DFT results

r²SCAN+rVV10 predicts that a neutral F interstitial in Ge2BiSbTe5 (R3m) (36-atom cell) has a largest shift of a host atom of 1.215 Å. r2SCAN gives neutral Cd_i in trigonal MgCdZnTe3 (#156) (24-atom simulation cell) a largest shift of a host atom of 0.129 Å. PBE predicts that a neutral O vacancy (next to 1 Hf and 1 Zr) in HfZr3O8 (I-42m) (24-atom cell) has a largest shift of a host atom of 0.249 Å. PBE predicts that neutral H_i in hexagonal Ta3CN2 (#187) (24-atom simulation cell) has a largest shift of a host atom of 0.047 Å. PBE gives neutral O_i in trigonal ordered HgS0.5Se0.5 (#156) (36-atom simulation cell) a largest shift of a host atom of 0.681 Å. r2SCAN gives neutral O_i in monoclinic hafnium oxide (24-atom simulation cell) a largest shift of a host atom of 0.679 Å. PBE+D3(BJ) gives neutral H_i in trigonal WMoSe3Te (#156) (24-atom simulation cell) a largest shift of a host atom of 0.048 Å. r2SCAN predicts that a neutral Cu interstitial in CsRbPdCl6 (F-43m) (36-atom cell) has a largest shift of a host atom of 0.503 Å.